Calculated properties

Within GGA-PBEsol, Ti2SiSn in I-4m2 (constrained to the Ti2AlSn lattice) is found to have a product of resistivity and electron mean free path in the ab plane of 13.55 10⁻¹⁶ Ω m² and a ρλ figure of merit for c-axis transport of 11.93 10⁻¹⁶ Ω m².